First-principles data

formula  symmetry  system  functional  remark  result
clean (0001) surface of ruthenium  -  reaction Mo(cht)(CO)3 → Mo(cht)(CO)2* + CO* (Mo(cht)(CO)3 = tricarbonyl(cycloheptatriene)molybdenum), surface cell area 1.01 nm²  r2SCAN+rVV10  not checked against measurements  reaction energy (from the separated reactants to the adsorbed products) -4.97 eV
monoclinic HfO2  -  B_i center, overall spin moment 1 μB when the defect charge is +2, 0 μB when it is +1, metastable arrangement when it is +1  HISS  one charge is never the lowest (negative U); such values missed their lab check  relaxation energy (charge +2, from the geometry of charge +1) 1.67 eV; Huang Rhys factor (charge +2, from the geometry of charge +1) 46; effective phonon energy (charge +2, along the +2/+1 configuration coordinate) 32 meV; relaxation energy (charge +1, from the geometry of charge +2) 1.55 eV; Huang Rhys factor (charge +1, from the geometry of charge +2) 39; effective phonon energy (charge +1, along the +2/+1 configuration coordinate) 35 meV
amorphous Si3N4 with 4.3 NH2 and 4.3 NH per nm²  -  reaction N-H* + Ru(EtCp)2 → N-Ru(EtCp)* + EtCpH (Ru(EtCp)2 = bis(ethylcyclopentadienyl)ruthenium) at a full inhibitor layer of acetic acid (bound by AcOH + NH2* → C2H3O2* + NH3; 4.3 per nm²), 1.16 nm² cell  ωB97M-V//r2SCAN+rVV10  not checked against measurements; a spectator ligand has slipped on or left its metal; its edge-sharing tetrahedra may be unusually reactive; one patch of a glass that a learned potential made; the slab has a lower form  transition-state energy (relative to the separated reactants) 2.48 eV; activation barrier (from the adsorbed state) 3.48 eV; shift of the transition-state energy by the inhibitor (inhibited less uninhibited surface, each at its best site) 0.50 eV
CoSi2  -  B step (close-packed, with a triangular microfacet) on the (111) surface, fluorite structure, unreconstructed, terrace ending in a whole Si-Co-Si layer, one layer high, from the vicinal (110) surface with terraces 4.3 Å wide, third lowest-energy edge termination in PBEsol at midway chemical potentials, whose least coordinated atom is Co with 4 neighbours, with 1 fewer Si atom per period than the crystal and its terraces would have  RPBE on rescaled PBEsol geometries  the same calculation in r2SCAN+rVV10 missed its lab check  step formation energy per period (chemical potentials midway between the pure elements' limits) 1307 meV; step formation energy per length (chemical potentials midway between the pure elements' limits) 343.2 meV/Å; step formation energy per period (Co-rich, at pure Co's chemical potential) 989 meV; step formation energy per period (Si-rich, at pure Si's chemical potential) 1625 meV
Al + Cr system (two neutral atoms in free space)  -  lowest state found, head-on (180° c.m. scattering), c.m. energies  scalar-relativistic ωB97M-V  not checked against measurements  distance of closest approach (at 1 eV) 1.931 Å; distance of closest approach (at 3 eV) 1.746 Å; distance of closest approach (at 10 eV) 1.440 Å; distance of closest approach (at 30 eV) 1.169 Å; distance of closest approach (at 100 eV) 0.908 Å; distance of closest approach (at 300 eV) 0.656 Å
CH3CHI(ads) on Mo(110) with an initial acetylacetonate coverage of 2.3 per nm²  -  1.75 nm² cell, acac: acetylacetonate  r2SCAN+rVV10//rev-vdW-DF2  the same calculation in rev-vdW-DF2 missed its lab check on clean surfaces; an adsorbed state may be short-lived  formation energy (against CH4(g), HI(g) and H2(g)) 1.27 eV
reaction Rh(cod)(Cp)* → Rh(Cp)* + cod* on Rh(111) precovered with 3.8 NH per nm²  -  1.57 nm² cell, cod: 1,5-cyclooctadiene  harmonic transition-state theory on RPBE//rev-vdW-DF2  DFT didn't follow the whole path; may be too fast, as any rise to the separated fragments isn't counted  log10 of the reaction probability per collision from the gas (300 °C, if the layer doesn't block it) -29.5
clean (111) surface of copper  -  HfCl4 adsorbed on a full inhibitor layer of trichloro(propyl)silane (bound by Si(nPr)Cl3 → SiC3H7Cl2* + Cl*; 2.0 per nm²), surface cell area 1.48 nm²  r2SCAN+rVV10  the adsorbed precursor has a lower state, perhaps behind a barrier  shortest distance from the molecule's Cl to an inhibitor's Cl 3.60 Å; height of the precursor's Hf above the undisturbed layer's top heavy atom 1.9 Å; net Bader charge of the adsorbed molecule 0.00 e
W-on-Ga substitutional defect near the amorphous Al2O3/amorphous InGaZnO4 heterointerface  -  within non-crystalline InGaZnO4, 6.7 Å from interface no. 1  HISS  one site in one model; shallow levels aren't counted; includes a wider rearrangement of the stack  stable charge across the gap of amorphous InGaZnO4 3 e
a-InGaZnO4 obtained at a quenching rate of 270 K ps⁻¹  -  Ga atom (bonded to 5 O; to 4 O without the defect; 3.10 Å from the defect) at interstitial H (charge -1; as a hydroxyl; nearest metals Ga at 2.3 Å, Ga at 2.6 Å, In at 2.9 Å, Ga at 2.9 Å and Zn at 3.0 Å)  r²SCAN  not checked against measurements; a learned potential made the glass; metals trap two of the electrons, and in HSE06 such forms are almost never as stable as charge +1; includes a lasting rearrangement of the glass; without the cell's charged background, about 0.2 eV higher per unit of positive charge; with the core hole its sign may differ  initial-state Ga 1s binding-energy shift (relative to its element's mean in the defect-free film) -0.09 eV; initial-state Ga 1s binding-energy shift (relative to the same atom without the defect) -0.26 eV
α-cristobalite SiO2 (101) with silanol number αOH = 4.9 nm⁻² (single silanols)  -  O atom (in C10H11HfO; bonded to H and Hf; accepting an H bond from O, donating an H bond to O) of the adsorbed product of the step O-Hf(C5H5)2Cl* + H2O → O-Hf(C5H5)2(OH)* + HCl (earlier: HfCp2Cl2 binds at O-H and loses Cl as HCl), 0.61 nm⁻² coverage  HSE06 ΔSCF on r2SCAN+rVV10 geometries  its lab check passed, but had no case like this; the product may have lower forms  core-level O 1s binding energy (from the vacuum level of the adsorbate-free surface, calibrated to one measured line) 536.82 eV; core-level O 1s binding-energy shift (relative to the substrate's own line) -1.13 eV
Pt6Si5  P21/m  -  optB88-vdW//rev-vdW-DF2  not checked against measurements  harmonic free energy of formation at 200 °C -0.607 eV/atom; harmonic free energy of formation at 300 °C -0.608 eV/atom; harmonic free energy of formation at 400 °C -0.609 eV/atom